DFT-r2SCAN run on EuSn (space group #63) finished: interband ε2 (0.5 eV) = 22, interband ε2 (0.75 eV) = 14, interband ε2 (1 eV) = 9.3, interband ε2 (1.25 eV) = 7.5, interband ε2 (1.5 eV) = 8.3, interband ε2 (2 eV) = 12
DFT-r2SCAN run on CaAgIn (space group #44) finished: interband ε2 (3 eV) = 6.6, interband ε2 (5 eV) = 5.0
DFT-r2SCAN run on SrMg6Si2 (space group #123) finished: interband ε2 (3 eV) = 10, interband ε2 (5 eV) = 2.7
DFT-r2SCAN run on SrAgAu10 (space group Pmmm) finished: interband ε2 (0.5 eV) = 99, interband ε2 (0.75 eV) = 34, interband ε2 (1 eV) = 16, interband ε2 (1.25 eV) = 11, interband ε2 (1.5 eV) = 11, interband ε2 (2 eV) = 13
DFT-r2SCAN run on BaAg3Sn (space group #74) finished: interband ε2 (3 eV) = 6.9, interband ε2 (5 eV) = 4.5
DFT-r2SCAN run on Zn3GaAl3 (space group P63/m) finished: interband ε2 (0.5 eV) = 287, interband ε2 (0.75 eV) = 129, interband ε2 (1 eV) = 68, interband ε2 (1.25 eV) = 40, interband ε2 (1.5 eV) = 26, interband ε2 (2 eV) = 12
r2SCAN+rVV10 run on La2BiSb4 (space group #115) finished: interband ε2 (3 eV) = 15, interband ε2 (5 eV) = 8.6
DFT-r2SCAN run on Ba2NiIr3Sn4 (space group P-4m2) finished: interband ε2 (0.5 eV) = 62, interband ε2 (0.75 eV) = 50, interband ε2 (1 eV) = 31, interband ε2 (1.25 eV) = 25, interband ε2 (1.5 eV) = 19, interband ε2 (2 eV) = 16